Simulation summary

an N vacancy with added 2 F near the interface of Si3N4 on the polar faces of GaN, 1.4 Å into the GaN from interface 1, the Ga face, (0001), of GaN against Si3N4 by HSE06 (remark: one site in one model; the defect moves or rebonds away from this site; not checked against measurements) -> ΔE_rxn for passivation at E_F = (E_C + E_V)/2 of GaN (molecular F2 reservoir, negative = exothermic) -7.04 eV, passivation reaction energy (negative if exothermic) from 2 HF, releasing H2 (Fermi level at mid-gap of GaN) -1.23 eV
Ge dangling bond (backed by three Si) with added F near the interface of SiO2 on relaxed Si0.75Ge0.25(001), depth in Si0.75Ge0.25 = 0.6 Å, relative to interface 2 by HISS (remark: one site in one model; the site was built around H, so may be tight; a lower structure may be missing; not checked against measurements) -> ΔE_rxn for passivation at E_F = (E_C + E_V)/2 of Si0.75Ge0.25 (molecular F2 reservoir, negative = exothermic) -3.95 eV, passivation energy using HF, liberating 1/2 H2, negative when exothermic, with E_F at gap centre of Si0.75Ge0.25 -0.91 eV